DFT results

| Formula | Symmetry | Functional | Effective mass of electrons [mₑ] |
|---|---|---|---|
| YbBiO4 | I41/amd | HLE17 | 0.29 |